## Fm-3m NbN(100) on I4/mcm Zr2Si(001)
r2SCAN+rVV10 results
work of separation: 2.92 J/m²
shortest distance across: 2.23 Å
contact potential: -0.88 eV

## TiAl (101) on top of LaAlO3 (10−14) (rhombohedral perovskite structure)
r2SCAN+rVV10 results
remark: this method failed a lab check: a work of adhesion's change between two substrates
work of separation: 1.83 J/m²
work of adhesion (at most twice the metal's surface energy): 1.83 J/m²
contact angle: 96 degrees

## Pnma Sn2S3(101) on Pm-3m SrTiO3(110)
r2SCAN+rVV10 results
work of separation: 0.25 J/m²
shortest distance across: 2.80 Å
interface dipole: -0.42 eV

## P-3m1 BaMg2Sb2(0001) on P-1 In4Sn3O12(001)
r2SCAN+rVV10 with HSE06 band edges results
valence offset (film less substrate): 2.58 eV
conduction offset (film less substrate): 0.97 eV

## interface between ZrRuSi and SiGe (110)
r²SCAN results
interface energy: 1.10 J/m²

## Rh (111) on top of PbO (001) (litharge structure)
r2SCAN+rVV10 results
remark: this method failed a lab check: a work of adhesion's change between two substrates
work of separation: 1.25 J/m²
work of adhesion (at most twice the metal's surface energy): 1.25 J/m²
contact angle: 122 degrees

## rhombohedral GeTe (11-20)/TiS3 (001) interface
r2SCAN+rVV10 results
work of separation: 0.31 J/m²
shortest distance across: 3.36 Å
interface dipole: -0.29 eV

## crystalline Ta3Ir on amorphous Al2O3 with 2 O/nm² between them
r²SCAN results
remark: a learned potential made the glass; this method failed its lab check
effective work function: 4.164 eV

## junction between PbSn0.25Hf0.75O3 and PbHfO3 (substrate: PbSn0.25Hf0.75O3(001))
a dielectric-dependent hybrid with spin–orbit coupling results
remark: this method failed a lab check: barrier for electrons
electron barrier from the first layer into the second: 0.088 eV

## Rh (110)/single-layer ZrNCl junction
r2SCAN+rVV10 with HSE06 band edges results
remark: this method failed a lab check: a barrier's change between two contacts, against spectra
electron barrier: 0.098 eV
hole barrier: 2.784 eV

## Bi (01-12)/MgO (100) interface
r2SCAN+rVV10 results
remark: this method failed a lab check: work of separation
work of separation: 0.41 J/m²

## LuIr2 (111)/Sc2O2S (0001) interface
r2SCAN+rVV10 results
remark: this method failed a lab check: work of separation
work of separation: 1.82 J/m²